## Ga2GeTe in I-42d
r2SCAN+rVV10 and r2SCAN results
Raman shift of the strongest line: 176 cm⁻¹
area percentage of the strongest Raman peak: 31
Raman scattering efficiency of the most intense mode: 6000 ×10⁻⁹ per cm per sr
total Raman scattering efficiency S: 20000 ×10⁻⁹ per cm per sr
mean ε_∞: 13.57

## NaInSi2O6 pyroxene
r2SCAN meta-GGA results
Raman shift of the strongest line: 314 cm⁻¹
area percentage of the strongest Raman peak: 22
Raman scattering efficiency of the most intense mode: 26 ×10⁻⁹ per cm per sr
total Raman scattering efficiency S: 120 ×10⁻⁹ per cm per sr
mean ε_∞: 2.87

## AgHgAsS3 in Cc
r2SCAN meta-GGA results
Raman shift of the strongest line: 228 cm⁻¹
area percentage of the strongest Raman peak: 18
Raman scattering efficiency of the most intense mode: 4000 ×10⁻⁹ per cm per sr
total Raman scattering efficiency S: 22000 ×10⁻⁹ per cm per sr
mean ε_∞: 8.17

## thallium zinc phosphate (TlZnPO4) in P21
r2SCAN meta-GGA results
Raman shift of the strongest line: 972 cm⁻¹
area percentage of the strongest Raman peak: 13
Raman scattering efficiency of the most intense mode: 33 ×10⁻⁹ per cm per sr
total Raman scattering efficiency S: 260 ×10⁻⁹ per cm per sr
mean ε_∞: 3.28

## Hg3Se2Cl2 in I213
r2SCAN+rVV10 and r2SCAN results
Raman shift of the strongest line: 181 cm⁻¹
area percentage of the strongest Raman peak: 31
Raman scattering efficiency of the most intense mode: 1700 ×10⁻⁹ per cm per sr
total Raman scattering efficiency S: 5600 ×10⁻⁹ per cm per sr
mean ε_∞: 5.53

## RbVO2(SO4) in P212121
r2SCAN meta-GGA results
Raman shift of the strongest line: 209 cm⁻¹
area percentage of the strongest Raman peak: 24
Raman scattering efficiency of the most intense mode: 1100 ×10⁻⁹ per cm per sr
total Raman scattering efficiency S: 4400 ×10⁻⁹ per cm per sr
mean ε_∞: 3.11

## GaAl2N3 in Cm
r2SCAN meta-GGA results
Raman shift of the strongest line: 583 cm⁻¹
area percentage of the strongest Raman peak: 13
Raman scattering efficiency of the most intense mode: 19 ×10⁻⁹ per cm per sr
total Raman scattering efficiency S: 140 ×10⁻⁹ per cm per sr
mean ε_∞: 4.56

## NdPO4 in P6222
r2SCAN meta-GGA results
Raman shift of the strongest line: 993 cm⁻¹
area percentage of the strongest Raman peak: 26
Raman scattering efficiency of the most intense mode: 42 ×10⁻⁹ per cm per sr
total Raman scattering efficiency S: 160 ×10⁻⁹ per cm per sr
mean ε_∞: 2.77

## Al4SiC4 in P63mc
r2SCAN meta-GGA results
Raman shift of the strongest line: 896 cm⁻¹
area percentage of the strongest Raman peak: 36
Raman scattering efficiency of the most intense mode: 450 ×10⁻⁹ per cm per sr
total Raman scattering efficiency S: 1300 ×10⁻⁹ per cm per sr
mean ε_∞: 7.13

## InAlSb2 in I-42d
r2SCAN+rVV10 and r2SCAN results
Raman shift of the strongest line: 306 cm⁻¹
area percentage of the strongest Raman peak: 20
Raman scattering efficiency of the most intense mode: 2100 ×10⁻⁹ per cm per sr
total Raman scattering efficiency S: 11000 ×10⁻⁹ per cm per sr
mean ε_∞: 12.02

## Li8N2Se in I41md
r2SCAN meta-GGA results
Raman shift of the strongest line: 596 cm⁻¹
area percentage of the strongest Raman peak: 20
Raman scattering efficiency of the most intense mode: 200 ×10⁻⁹ per cm per sr
total Raman scattering efficiency S: 1000 ×10⁻⁹ per cm per sr
mean ε_∞: 4.97

## LiSrP in P63/mmc
r2SCAN meta-GGA results
Raman shift of the strongest line: 162 cm⁻¹
area percentage of the strongest Raman peak: 57
Raman scattering efficiency of the most intense mode: 250 ×10⁻⁹ per cm per sr
total Raman scattering efficiency S: 430 ×10⁻⁹ per cm per sr
mean ε_∞: 6.96

## Ba2ZnB6O12 in P-1
r2SCAN meta-GGA results
Raman shift of the strongest line: 1519 cm⁻¹
area percentage of the strongest Raman peak: 9
Raman scattering efficiency of the most intense mode: 13 ×10⁻⁹ per cm per sr
total Raman scattering efficiency S: 140 ×10⁻⁹ per cm per sr
mean ε_∞: 2.76

## Zn3(AsO4)2·8H2O in C2/m
r2SCAN+rVV10 and r2SCAN results
Raman shift of the strongest line: 3206 cm⁻¹
area percentage of the strongest Raman peak: 12
Raman scattering efficiency of the most intense mode: 62 ×10⁻⁹ per cm per sr
total Raman scattering efficiency S: 520 ×10⁻⁹ per cm per sr
mean ε_∞: 2.81

## BaMg2Sb2 in P-3m1
r2SCAN+rVV10 and r2SCAN results
Raman shift of the strongest line: 73 cm⁻¹
area percentage of the strongest Raman peak: 64
Raman scattering efficiency of the most intense mode: 2200 ×10⁻⁹ per cm per sr
total Raman scattering efficiency S: 3400 ×10⁻⁹ per cm per sr
mean ε_∞: 8.78

## paralaurionite (lead hydroxychloride)
r2SCAN+rVV10 and r2SCAN results
Raman shift of the strongest line: 109 cm⁻¹
area percentage of the strongest Raman peak: 24
Raman scattering efficiency of the most intense mode: 350 ×10⁻⁹ per cm per sr
total Raman scattering efficiency S: 1400 ×10⁻⁹ per cm per sr
mean ε_∞: 4.32